{"compound": "zinc-blende AlP", "space_group": "F-43m", "observed": "density = 2.4 g/cm³ (cubic, 300 K)", "method": "LAK", "volumetric mass density [g cm⁻³]": 2.31, "decomposition energy (negative if stable) [meV atom⁻¹]": -667}
{"compound": "CuGa2RhS5", "space_group": "Cm", "method": "r2SCAN+rVV10", "volumetric mass density [g cm⁻³]": 4.58, "decomposition energy (negative if stable) [meV atom⁻¹]": 14, "atomization energy per atom [eV per atom]": 4.20}
{"compound": "MgBe2AlP3", "space_group": "P6_3", "method": "DFT-r2SCAN", "volumetric mass density [g cm⁻³]": 2.38, "atomization energy per atom [eV per atom]": 3.82}
{"compound": "Co2IrO4", "space_group": "Pnnm", "method": "r2SCAN+U", "volumetric mass density [g cm⁻³]": 7.94, "decomposition energy (negative if stable) [meV atom⁻¹]": 54}